Computed values

rev-vdW-DF2 on r2SCAN+rVV10 geometries run on SiO2 in non-crystalline form, one Kr atom (remark: not checked against measurements; a learned potential made the glass) finished: median of E_TS − E_gas for permeation over 5 cells (TS: highest point of the easiest path through the glass, gas: free-gas reference state) = 1.73 eV, median diffusion barrier over 5 cells (highest point on the lowest-barrier path through the glass, relative to the lowest-energy site) = 1.87 eV